First-principles data

r2SCAN predicts that Cu2HgSnTe2S2(100) (C2, #5) (remark: on (100), next to S and Te) has an energy of dissociatively adsorbed H2 with adjacent fragments, using the r²SCAN functional of 0.74 eV.
r2SCAN+rVV10 gives YInSe3 (R3m) an E_form of -1.41 eV per atom.